SnVS₄ (C2/m), +0.8% strain applied along the [001] axis; PBE+D3(BJ); magnetic moment 0.11 μ_B/atom
Pb₃Al₂Mn (R3̄c); DFT (PBE); magnetic moment 0.72 μ_B/atom
Gd4Mn3Ga8Sn8 (P4/mmm); PBE+U; magnetic moment 0.97 μ_B/atom
SnMnSe₃ (R3), -1% strain applied along the [0001] axis; DFT (PBE); magnetic moment 0.69 μ_B/atom
NiFe₃B₂ (Cmcm), under biaxial strain of -1% in the (001) plane; DFT-LDA; magnetic moment 1.02 μ_B/atom
Mn₂Cd₄Se₃Te₃ (Pm), under biaxial strain of -1.2% in the (001) plane; RPBE; magnetic moment 0.83 μ_B/atom
ReWS₃Se (P3m1); PBE+D3(BJ); magnetic moment 0.08 μ_B/atom
VAgLi₂F₆ (P2₁/c); r2SCAN meta-GGA; magnetic moment 0.20 μ_B/atom
ZrMnO₃ (R3̄); DFT (PBE); magnetic moment 0.00 μ_B/atom
MnLu₂Sr₂O₆ (Cmce); r2SCAN meta-GGA; magnetic moment 0.41 μ_B/atom
Fe3Co2 (Fmmm), +2% biaxial strain in the (100) plane; DFT (PBEsol); magnetic moment 2.15 μ_B/atom
ReWS₂Se₂ (P6̄m2); optB88-vdW; magnetic moment 0.00 μ_B/atom
α-iron(III) oxide (R3̄c), opposite spins on successive (101̄0) layers; WC; magnetic moment 0.00 μ_B/atom [experiment: Fe2O3 (α (hematite), R-3c): saturation moment per atom 0.002 μB (in a saturating field, along perpendicular to [111], weak ferromagnetic moment of canted antiferromagnet)]
CuSnSi₂O₆ (C2/c); SCAN; magnetic moment 0.10 μ_B/atom
NiFeB₂ (Amm2), +1% strain applied along the [010] axis; AM05; magnetic moment 0.22 μ_B/atom
Cd2CoGe2O7 (P-421m); r2SCAN meta-GGA; magnetic moment 0.00 μ_B/atom